Formula  System  Functional  Mean Ru–O(oxido) bond length [angstrom]  Mean count of donated hydrogen bonds to outer-sphere water  Mean number of hydrogen bonds donated to the solute by outer-shell water molecules
aqueous-phase [RuO4]  tetrahedral, singlet  B3LYP-D4/C-PCM with 12 explicit outer waters  1.679  0.0  0.0